According to PBEsol, gadolinium oxybromide (GdOBr) (P4/nmm, #129) has a formation energy from the elements of -2.2 eV atom⁻¹.
According to PBEsol, pyrite-type SiN2 (uniaxial [110] strain of +0.5%) has a theoretical energy gap of 5.0 eV.
At the PET-OMat-S (machine-learned potential) level, W5Cu (Cmmm, #65) (remark: without LO-TO splitting) shows a maximum zone-center phonon frequency (no LO-TO splitting) of 194 1/cm.
At the BEEF-vdW level, Ti2SSe2Te (P3m1, #156) shows a density of states N(E) averaged over approximately EF ± 0.2 eV of 0.411 states/eV per atom.
According to PBEsol, RbClF2 (R-3m, #166) has a static εr of 6.
According to PBEsol, MgCd2Zn2O5 (R3m, #160) ((10-10) in-plane biaxial strain of -2%) has a theoretical energy gap of 0.2 eV.
At the HSE06 level, YAg2Si2 (I4/mmm, #139) shows a theoretical energy gap of 0.0 eV.
According to PBEsol, HfRhPdSn (F-43m, #216) has a mass density of 12.40 g/cm³, an average nearest-neighbor distance of 2.803 angstrom, a unit-cell edge length a of 6.474 angstrom and a mean bond length between the Pd site and its 8 nearest neighbours of 2.803 angstrom.